First-principles data

Within DFT-r2SCAN, Rh3Co7 [Cm] is found to have a lattice constant a of 4.462 Å, a lattice constant b of 12.95 Å and a lattice constant c of 4.103 Å.